Computed values

At the r2SCAN ΔSCF level, a nearest-neighbor Sn(C)–H(i) pair in cubic diamond (C) (charge +1, atom: C with 4 C at 1.54 to 1.55 Å and 1 Sn at 2.57 Å, 1.8 Å from the defect) (remark: such values missed their lab check) shows a C 1s core-level shift relative to the perfect crystal of 1.42 eV, a C 1s initial-state CLS vs. defect-free bulk of 1.59 eV and a final-state contribution to the C 1s core-level shift relative to the perfect crystal of -0.17 eV.
According to r2SCAN+rVV10, the reaction O-[C3H9Si]* + MoF6 → O-MoF5* + [C3H9Si]F at a full inhibitor layer of (dimethylamino)trimethylsilane (bound by SiMe3(NMe2) + H* → SiC3H9* + C2H7N; 2.7 per nm²) on non-crystalline Al2O3 with 7.2 surface OH groups per square nanometer (1.11 nm² cell) (remark: one patch of a glass that a learned potential made; the slab has a lower form) has an atoms-in-molecules (AIM) charge of the reacting O atom at the transition state of -1.35 e, an atoms-in-molecules (AIM) charge of the reacting Si atom at the transition state of 3.00 e, an atoms-in-molecules (AIM) charge of the reacting Mo atom at the transition state of 3.14 e and an atoms-in-molecules (AIM) charge of the reacting F atom at the transition state of -0.72 e.
According to ωB97M-V/SMD//B3LYP-D4 with 12 explicit outer waters, aqueous [Ta(C7H3NO4)(OH)3(H2O)] (pentagonal bipyramidal, singlet, ligand bound by 2 carboxyl O and 1 ring N; ligand, in any protonation state: dipicolinate) has a Σq_IAO(outer H2O) of 0.12 e.
At the PBE0-D3(BJ) level, the gas-phase reaction HfF4(OMe2) → HfF4 + Me2O shows a Hf-L bond length in the reactant (L = leaving ligand, bound through O) of 2.342 Å, a total Wiberg-Mayer bond order to the leaving ligand of 0.26, a relaxed force constant of the bond that breaks of 77 N/m, a net charge on the dissociating ligand in the undissociated reactant from Bader analysis of 0.06 e and an electronic dissociation energy to frozen fragments of 112 kJ mol⁻¹.
According to HSE06 (relaxed in HSE06), H interstitial in amorphous In-Zn-O (In:Zn = 1:2) (156-atom sample no. 4) (remark: a learned potential made the glass; not checked against measurements; the RPA puts such levels lower in energy) has an Ec − E(+1/-1) between the ground-state sites of the two charge states (q = -1: hydride only) of -1.09 eV and an Ec − E(+1/-1), lowest-energy site for each charge state of -0.77 eV.
At the rev-vdW-DF2 level, the reaction WH2Cp2* → WH2(Cp)* + (Cp)* on W(110) (remark: this method missed its lab check; the barrier may be too low, as DFT didn't follow the whole path; the barrier may be far too high, as the path may not begin at the reactant's lowest pose; it probably has a faster way to split) shows a forward activation barrier from the adsorbed reactant of 0.46 eV and a transition-state energy relative to the gas-phase reactant of -4.55 eV.
At the HSE06-D3(BJ)//r2SCAN+rVV10 level, the etch step (*Si)2(*SiH)Si(CH3) + HCl(g) → (*Si)2SiCl(CH3) + *SiH2 (HCl breaking the Si-Si dimer bond) on (2×1) Si(100) with one hydrogen atom chemisorbed on each atom of the surface dimers (1.18 nm² cell) (remark: not checked against measurements) shows an adsorption energy of the pre-reaction complex (negative if exothermic) of -0.18 eV and a relative energy of the product (separated reactants = 0) of -0.68 eV.
At the DFT-r2SCAN level, tetragonal Sc3MgRu2 [No. 123] (remark: not checked against measurements) shows a Sc s-state weight in the summed PDOS at EF of 11 %, a Sc-p fraction of the projected DOS at the Fermi energy of 7 %, a PDOS_Sc-d(EF)/ΣPDOS(EF) of 47 %, a Mg s-state weight in the summed PDOS at EF of 1 %, a Mg-p fraction of the projected DOS at the Fermi energy of 9 % and a Ru s-state weight in the summed PDOS at EF of 4 %.
According to DFT-r2SCAN, SiO2 [P3121] (α-quartz structure, in biaxial tension in (0001), equal strains in the plane, free along its normal) (remark: not checked against measurements; in r2SCAN an instability sets in before the peak) has an ideal biaxial strength normalised to the biaxial modulus (σ_max/M) of 0.609.
According to transition-state theory on ωB97M-V//r2SCAN+rVV10, aniline adsorbed on Si0.5Ge0.5(100)-(2×1) slab with one H adsorbed on each atom of the surface dimers (1.22 nm² cell) (remark: not checked against measurements; one random arrangement of the alloy) has a log10 of the molecular desorption rate constant in s⁻¹ at 150 °C of 11.7, a log10 of the molecular desorption rate constant in s⁻¹ at 250 °C of 12.5 and a log10 of the molecular desorption rate constant in s⁻¹ at 350 °C of 13.1.
At the PBEsol on HSE06 geometries level, a nearest-neighbor Vac(C)–Vac(Si) pair in 3C-SiC (3C polytype, charge 0, spin 1, about C3v symmetry, nucleus: Si with 4 C at 1.88 to 1.89 Å, 4.65 Å from the atom with the most spin, mean of 3 alike) shows a Voronoi spin population of the atom of 0.004 electrons.
At the TASK on r2SCAN geometries level, the 4H polytype of SiC (P6₃mc) with nitrogen substituted for 2.78% of its carbon atoms (1.3×10²¹ dopants per cm³) (periodic array of neutral dopants, site beside 4 Si (hexagonal), at the undoped r2SCAN lattice, site symmetry 3m, no spin-orbit coupling) (remark: not checked against measurements; another form is close in energy, and other methods may prefer it) shows a Fermi level relative to the conduction band minimum of 0.379 eV.
According to HSE06 on r2SCAN+rVV10 geometries, polar orthorhombic (Pca21) ZrO2 with Zn on 3.12% of the cation sites and compensating vacancies on 1.56% of the O sites (stress-free, one quasi-random Zr31ZnO63 cell, uniform polarization reversal with the polar and spacer layers swapping roles) (remark: not checked against measurements) has a ferroelectric switching energy barrier of 36.7 meV per formula unit.
According to PBEsol + Boltzmann transport with electron-phonon scattering, hexagonal SrGa2 [No. 191] (remark: the same calculation in r2SCAN missed its lab check on Hall coefficients for a constant mean free path; so anisotropic that a polycrystal's value can lie far from the mean) has a low-field Hall coefficient R0 for H ∥ a at T = 295 K of -5.83 ×10⁻¹⁰ m³/C, a low-field ordinary Hall coefficient RH at 295 K for B ∥ c of 10.6 ×10⁻¹⁰ m³/C and a directional mean of the ordinary Hall coefficient for ωcτ ≪ 1 at 295 K (RH < 0 for electrons) of -0.357 ×10⁻¹⁰ m³/C.
At the PBE0-D3(BJ)//ωB97X-D3(BJ) level, gaseous SiMe(NMe2)2 (name: bis(dimethylamido)(methyl)silicon) (remark: not checked against measurements) shows a vertical ionization energy of 6.38 eV, a first adiabatic ionization energy of 5.20 eV, an electron affinity at the fixed neutral geometry of 0.06 eV, an electron affinity (adiabatic) of 0.79 eV and a vertical detachment energy of the anion of 1.39 eV.
According to r2SCAN+rVV10, perovskite SrTiO3 with 1 In for Ti and 1 Nb for Ti in 4 formula units (lowest arrangement found, stress-free, space group P1) (remark: not checked against measurements) has an average Sr–ligand bond length of 2.722 Å, a shortest Sr–ligand distance of 2.518 Å, a Sr effective coordination number of 10.0, a maximum deviation of strontium from its ideal crystallographic position of 0.13 Å, an average Ti–ligand bond length of 1.951 Å and a shortest Ti–ligand distance of 1.882 Å.
According to DFT (LDA), anatase TiO2 [No. 141] (remark: the same calculation in r2SCAN+rVV10 missed its lab check) has a static dielectric constant (at 0 K) of 44.6.
At the r2SCAN+rVV10//rev-vdW-DF2 level, the bond scission of adsorbed CCO that gives C2* and O* on molybdenum (111) (remark: the same calculation in rev-vdW-DF2 missed its lab check) shows a forward activation barrier from the adsorbed reactant of 0.64 eV.
According to PBEsol on HSE06 geometries, a Cu(Hf) center in monoclinic HfO2 (charge 0, spin 1/2, about C1 symmetry, nucleus: Hf with 7 O at 2.06 to 2.16 Å, 2.06 Å from the atom with the most spin) (remark: a lower, rearranged state exists) has a Voronoi spin population of the atom of -0.014 electrons.
At the ωB97M-V//ωB97X-D3(BJ) level, the gas-phase dissociation HfCp2(OMe)2 → HfCp(OMe)2 + Cp (remark: not checked against measurements) shows a bond dissociation energy D_0 of 3.73 eV.
At the r2SCAN + a Boltzmann size-effect model level, hcp Ru [P63/mmc] (averaged over orientations, single crystal with fully diffuse surfaces) shows a 295 K resistivity of a 5 nm-thick film of 11.3 μΩ cm, a 295 K resistivity of a 10 nm-thick film of 8.93 μΩ cm, a 295 K resistivity of a 20 nm-thick film of 7.66 μΩ cm and a 295 K resistivity of a 50 nm-thick film of 6.91 μΩ cm.
According to CCSD(T)//ωB97X-D3(BJ), ion-pair production in the gas phase (e + WOCl → WO⁺ + Cl⁻ + e) (remark: not checked against measurements; some of this molecule's thresholds have a large triples correction) has a thermochemical onset at 0 K of 8.80 eV.
At the DFT-r2SCAN level, an O atom (bonded to 3 In; 3.34 Å from the defect) at an O vacancy holding one H (charge -1; as H on metal; the missing O was bonded to 3 In; nearest metals In at 1.5 Å, In at 2.1 Å, In at 2.4 Å, Zn at 2.4 Å and In at 3.6 Å) in a-In-Zn-O (cation ratio In:Zn = 2:1) (remark: not checked against measurements; a learned potential made the glass; it may ionize in a larger cell; metals trap two of the electrons, and in HSE06 such forms are almost never as stable as charge +1; includes a lasting rearrangement of the glass; without the cell's charged background, about 0.2 eV higher per unit of positive charge; with the core hole its sign may differ) shows an O 1s XPS binding energy shift (initial-state approximation) referenced to the mean of all O sites in the defect-free film of -0.11 eV and a defect-induced initial-state shift in the O 1s binding energy of the same atom of 0.10 eV.
According to a collision-limit estimate on CCSD(T)//PBE0-D3(BJ), the gas-phase reaction TiCl3(NHtBu) → TiCl3 + NHtBu (remark: not checked against measurements) has a maximum possible log10 k∞ at 200 °C, k∞ in s⁻¹ of -18.1, a maximum possible log10 k∞ at 300 °C, k∞ in s⁻¹ of -11.5 and a maximum possible log10 k∞ at 400 °C, k∞ in s⁻¹ of -6.9.